Simulation summary

When the etch step (*Si)(*SiH)SiCl2 → the surface without it + SiCl2(g) (SiCl2 leaving; once the site has reacted with 1 HCl) on slab of Si(110) whose top-layer atoms are each capped with one H (periodic slab with a lateral area of 1.25 nm²) is calculated with transition-state theory on HSE06-D3(BJ)//r2SCAN+rVV10 with a ωB97M-V cluster correction (remark: r2SCAN+rVV10 missed its lab check on barriers), the log₁₀ k at 25 °C (barrier crossing, k in s⁻¹) is -19.1, the log₁₀ k at 250 °C (barrier crossing, k in s⁻¹) is -4.8 and the log₁₀ k at 600 °C (barrier crossing, k in s⁻¹) is 2.7.
When the etch step (*O)2TiF2 + HF(g) + H2O(g) → (*O)TiF3 + *OH + H2O(g) (HF breaking the Ti-O back bond, with H2O as the proton's relay; once the site has reacted with 1 HF; Ti in place of the reacting Si atom; the site also has a dative bond to *OH) on (101) surface of α-cristobalite SiO2 with a single-silanol density of 4.9 nm⁻² (periodic slab with a lateral area of 1.63 nm²) is calculated with transition-state theory on HSE06-D3(BJ)//r2SCAN+rVV10 (remark: r2SCAN+rVV10 missed its lab check on barriers; the products lie above the transition state), the base-10 logarithm of the first-order rate constant in s⁻¹ for reaction of the adsorbed reactant at 25 °C is 2.0, the base-10 logarithm of the first-order rate constant in s⁻¹ for reaction of the adsorbed reactant at 250 °C is 7.1 and the base-10 logarithm of the first-order rate constant in s⁻¹ for reaction of the adsorbed reactant at 600 °C is 9.8.
When the reaction Si2H6(g) → SiH3* + SiH3* (dissociative adsorption) at the two atoms of one dimer (bare Ge and bare Ge) on otherwise H-terminated Si0.5Ge0.5(001)-(2×1), coherently strained to Si (−2.0% strain) (2.36 nm² slab cell) is calculated with transition-state theory on HSE06-D3(BJ)//r2SCAN+rVV10 (remark: r2SCAN+rVV10 missed its lab check on barriers; one random arrangement of the alloy), the log₁₀ of the first-order rate constant for reaction from the adsorbed state, in s⁻¹, at 800 °C is 9.8 and the log₁₀ of the first-order rate constant for reaction from the adsorbed state, in s⁻¹, at 1000 °C is 10.1.